First-principles data

Crystal & Case & Functional & Remark & Result \\
\hline
one gallium atom on an unsupported 1T-PtS$_2$ monolayer with two sulfur vacancies, one on each side, at the closest possible distance & where it lands, in a periodic sheet of 46 atoms & HSE06+rVV10 on r2SCAN+rVV10 geometries & - & highest filled level relative to the vacuum (on the atom's side) -6.09 eV; lowest empty level relative to the vacuum (on the atom's side) -4.96 eV \\
TiN(001)/a-HfO$_2$/TiN(001) MIM structure with 5.2 added oxygen atoms per nm² & O atom (bonded to 1 Si at 1.66 Å and 2 Hf at 2.09 to 2.17 Å; bonded to the added Si; 3.9 Å into the amorphous HfO2 from the electrode's outer plane) at Si on Hf's site (3.1 Å into the amorphous HfO2 from the electrode's outer plane) in a stack & r2SCAN ΔSCF & atoms' shifts narrowly missed their lab check; one small model of the interface; the stack has a lower, rebuilt form; the shift's zero is unsure by a few tenths of an eV & core-level O 1s binding-energy shift (relative to the mean line 3 to 5.5 Å from the metal in the amorphous HfO2 without the defect) 0.34 eV \\
the gas-phase dissociation MoCpH2 → MoH2 + Cp & - & PBE0-D3(BJ)//ωB97X-D3(BJ) & not checked against measurements & bond dissociation energy at 0 K 3.36 eV \\
amorphous In-Zn oxide (In:Zn = 1:2) & Zn atom (bonded to 5 O; 2.82 Å from the defect) at interstitial H (charge -1; as H on metal; nearest metals Zn at 1.6 Å, In at 2.3 Å, In at 2.5 Å, Zn at 2.8 Å and In at 3.1 Å) & LAK on r2SCAN geometries & such values missed their lab check; a learned potential made the glass; the structure isn't a minimum in HSE06; usually not the lowest form at this charge; includes a lasting rearrangement of the glass & quadrupole coupling C_Q of ⁶⁷Zn 13.5 MHz \\
gas-phase ligand exchange Cu(Me-amd) + AlH3 → CuH + AlH2(Me-amd) & Me-amd: N,N'-dimethylacetamidinate & transition-state theory with Eckart tunneling on ωB97M-V//ωB97X-D3(BJ) & not checked against measurements; in ωB97M-V at 300 °C it's limited by collisions, so only an upper bound; overstated, as the saddle lies below the reactants; the pair may be trapped as a complex & log10 of the reaction probability per collision (100 °C, high-pressure limit) 0.0; log10 of the reaction probability per collision (200 °C, high-pressure limit) 0.0; log10 of the reaction probability per collision (300 °C, high-pressure limit) 0.0; log10 of the reaction probability per collision (400 °C, high-pressure limit) 0.0 \\
a shorted capacitor of tetragonal (P4mm) KNbO3 (001) between Rh-ended RhAl(001) electrodes & 17 cation planes thick, ending in NbO2, CsCl-type RhAl strained to fit the film, abrupt single-domain model & r2SCAN+rVV10 & this method missed its lab check; the electrode is strained by up to 5.6%; sensitive to the k-mesh; carriers spilled into the film in r2SCAN+rVV10, so barriers and fields reflect a pinned band edge, not the interface; includes any change in the interface's bonding & change in the electron barrier on polarization switching (pointing away from the electrode minus toward it) 0.37 eV; change in the electron barrier on polarization switching (pointing away from the electrode minus toward it, scaled to a thick film) 0.46 eV; effective screening length 0.054 Å \\
4-layer stack of InSe in AbbA BaaB AbbA BaaB stacking & sites lettered from the bottom, anions in capitals & HSE06-D3(BJ) on r2SCAN+rVV10 geometries & not checked against measurements & electrostatic potential step (vacuum above minus below) 0.0 mV; out-of-plane 2D polarization (positive upward) 0.000 pC/m \\
α-cristobalite SiO$_2$(101) surface with a single-silanol density of 4.9 nm⁻² & reaction O-Zr(C5H5)(NMe2)2* + H → O-Zr(C5H5)(NMe2)* + HNMe2 (ligand's removal by a hydrogen atom; following O-H* + ZrCp(NMe2)3 → O-Zr(C5H5)(NMe2)2* + HNMe2; the grafted Zr is bonded to one O of the surface), 1.63 nm² cell & ωB97M-V//r2SCAN+rVV10 & not checked against measurements; other bonds change too & reverse barrier (from the adsorbed products) 1.90 eV; overall barrier (largest rise from any state to a later one, desorption included) 1.25 eV \\
amorphous oxide with a metal composition of In:Ga:Zn = 5:1:6 & O atom (bonded to 2 In, 1 Ga and 1 Zn; 2.22 Å from the defect) at interstitial H (charge -1; as a hydroxyl; nearest metals Zn at 2.4 Å, Zn at 2.5 Å, In at 2.6 Å, In at 2.6 Å and In at 3.1 Å) & DFT (r2SCAN) & such values missed their lab check; a learned potential made the glass; it may ionize in a larger cell; metals trap two of the electrons, and in HSE06 such forms are almost never as stable as charge +1; includes a lasting rearrangement of the glass & quadrupole coupling C_Q of ¹⁷O 2.81 MHz; field-gradient asymmetry η 0.76 \\
TaN(001)/a-Al$_2$O$_3$/TaN(001) MIM structure with 4.8 added oxygen atoms per nm² & model's only N atom bonded to five Ta and one Al in the electrode in a stack & PBEsol on r2SCAN geometries & atoms' shifts narrowly missed their lab check; one small model of the interface; the stack has a lower, rebuilt form & initial-state N 1s binding-energy shift (relative to the mean line inside the electrode) -0.61 eV \\
SF6 adsorbed on bare InP(110) & coverage 0.68 per nm², intact & ωB97M-V//r2SCAN+rVV10 & the same calculation in r2SCAN+rVV10 missed its lab check; at best metastable, as a reacted form is lower in r2SCAN+rVV10 & adsorption energy (negative if bound) -0.32 eV \\
cleavage of H from the cyclic adsorbate cyclo[C(C(CH$_2$)$_2$)CH(O)CHC(CH$_2$)CHCH]*, leaving cyclo[C(C(CH$_2$)$_2$)CH(O)CHC(CH)CHCH]* and H*, on Ru(0001) & - & rev-vdW-DF2 & not checked against measurements & reaction energy (each species adsorbed separately) 0.42 eV \\